Simulation summary

## surface reaction CH₃C(ads) + O(ads) → CH₂C(ads) + OH(ads) on Ru(10-15)
optB88-vdW//rev-vdW-DF2 results
remark: the same calculation in rev-vdW-DF2 missed its lab check
reaction barrier referenced to the separately adsorbed reactants: 1.13 eV

## Th segregated at the Σ5 (310)[001] symmetric tilt grain boundary in fcc Ir, A = 0.94 nm² per solute
r2SCAN results
remark: not checked against measurements
free surface segregation energy E_seg (bulk Ir substitutional reference, as-cleaved solute site, exothermic negative): -5.12 eV

## C (Fd-3m), Au on C's site, neutral, 3 unpaired electrons, 1e20 defects/cm³
HSE06 (partly with r²SCAN force constants) + T-matrix and Boltzmann transport results
remark: the same calculation in r2SCAN missed its lab check; leaves out scattering by the defect's spin or reorientation; from a small supercell, whose images affect the defect strongly
relative reduction in κph (300 K): 81 %
added lattice thermal resistivity Δ(1/κL) at 300 K: 1.6 m K/kW

## the transition state of the gas-phase ligand exchange Si(CH3)3(N(CH3)2) + AlH3 → SiH(CH3)2(N(CH3)2) + AlH2(CH3), singlet path
ωB97X-D3(BJ) results
interatomic distance R(Al-C) of the incipient bond: 2.19 angstrom
BO_Mayer(Al–C) of the forming bond: 0.46

## the reaction SiFI* → SiI* + F* on Si/Ti-terminated C54-TiSi2(131) (axes a < b < c)
harmonic transition-state theory on rev-vdW-DF2 results
remark: this method missed its lab check on barriers
log10(k1/s⁻¹), forward step, T = 200 °C: 11.6
log10(k1/s⁻¹), forward step, T = 300 °C: 11.8
log10(k1/s⁻¹), forward step, T = 400 °C: 12.0

## Si–N bond cleavage in Si(NHSiH₃)₂F-NHSiH₃ (a silicon nitride cluster model) by HF₂⁻ with NH₄⁺ in aqueous solution, reactants plus 3 explicit H2O, preformed etchant complex conc. 1 M, associative mechanism
r²SCAN-D4/SMD//B3LYP-D4 results
remark: this method missed its lab check; ωB97M-V's Si-N barriers are far below those from measured etch rates
Δ‡G at 25 °C (greatest increase from the reactants or any preceding local minimum): 40.1 kJ/mol
log10 k (Eyring, per bond, k in s⁻¹, 25 °C, 1 M preassociated etchant): 5.8

## Si(001) surface with a 2×1 surface unit cell and F termination, reaction H2(g) + F* → H* + HF(g) (exchange with a surface group; the two bonds swap partners) at a surface Si atom, periodic surface cell, 2.36 nm²
transition-state theory on ωB97M-V//r²SCAN+rVV10 with a CCSD(T) cluster correction results
remark: not checked against measurements
common logarithm of the barrier-crossing frequency per free site, in s⁻¹, from the gas at 1 Torr and 400 °C: -12.8
common logarithm of the barrier-crossing frequency per free site, in s⁻¹, from the gas at 1 Torr and 600 °C: -8.9
common logarithm of the barrier-crossing frequency per free site, in s⁻¹, from the gas at 1 Torr and 800 °C: -6.5
common logarithm of the barrier-crossing frequency per free site, in s⁻¹, from the gas at 1 Torr and 1000 °C: -4.7

## α-aluminum oxide (R-3c), aluminum-site vacancy complexed with a carbon dopant on an aluminum site, charge +2, spin 2, about C1 symmetry, nucleus: O with 4 Al at 1.87 to 2.00 Å, 4.9 Å from the atom with the most spin
HSE06 results
remark: the ground state is unsure
p contribution to the site's PAW-sphere spin magnetisation: 0.129 electrons

## bare (0001) surface of β-Si₃N₄, etch step *NH2 + *NH → *N + NH3(g) (NH3 forming from NH2 and a neighbouring NH; once the site has reacted with 3 HCl), 1.50 nm^2 surface supercell
transition-state theory on ωB97M-V//r²SCAN+rVV10 results
remark: not checked against measurements; the initial surface may have a lower form; the products lie above the transition state; the surface is metastable, as it has a lower form
lg(k/s⁻¹) for passage over the barrier at 25 °C: -4.1
lg(k/s⁻¹) for passage over the barrier at 250 °C: 3.3
lg(k/s⁻¹) for passage over the barrier at 600 °C: 7.3

## amorphous SiO2 with 4.1 OH per nm², reaction O-H* + MoCl5 → O-MoCl4* + HCl at a full inhibitor layer of ethanol (bound by EtOH + OH* → C2H5O* + H2O; 3.4 per nm²), 1.45 nm² cell, gas at 10 Pa
transition-state theory on optB88-vdW//r²SCAN+rVV10 results
remark: not checked against measurements; one patch of a glass that a learned potential made; the slab has a lower form; with estimated vibrations
log10 of the rate constant from the adsorbed state in s⁻¹ at 400 °C: -1.4

## gaseous P(NMe2)2, name: bis(dimethylamido)phosphorus
ωB97M-V//ωB97X-D3(BJ) results
remark: not checked against measurements
ionisation energy (vertical): 6.04 eV
adiabatic ionization energy: 5.43 eV
adiabatic electron affinity: 0.61 eV
first VDE of the corresponding monoanion: 1.06 eV

## the gas-phase dissociative electron attachment e⁻ + Zr(MeCp)Me(OMe) → Zr(MeCp)Me⁻ + OCH3
PBE0-D3(BJ)//ωB97X-D3(BJ) results
remark: not checked against measurements; a ground state's spin is unsure
reaction threshold energy from thermochemistry at 0 K: 4.41 eV

## anatase-phase TiO₂ with 1 Be substituted for Ti and 1 O atom removed in a cell of 8 formula units, stress-free P1 structure, lowest-energy arrangement identified
r²SCAN+rVV10 results
remark: not checked against measurements
effective coordination number of Be: 3.9
maximum deviation of beryllium from its ideal crystallographic position: 0.49 angstrom
maximum deviation of oxygen from its ideal crystallographic position: 1.26 angstrom

## Ta_Ti defect 4.0 Å beneath the Al-terminated (110) surface of Al₃Ti
RPBE on rescaled rev-vdW-DF2 geometries results
remark: the same calculation in rev-vdW-DF2 missed its lab check on pure metals
substitution energy E_sub (Ta on the Ti site, elemental solid reference states): 0.22 eV

## tetragonal PbTiO3 (P4mm), interstitial Co
r²SCAN with HSE06 band edges results
remark: a lower state may be missing; a further charge may be stable
most positive stable charge: 3 e
lowest stable charge state q: 0.00 e

## gaseous Rh(EtCp)(C2H4)2, name: (ethylcyclopentadienyl)bis(ethylene)rhodium
ωB97M-V without VV10//ωB97X-D3(BJ) results
remark: not checked against measurements
mean static electronic polarisability: 23.7 Å^3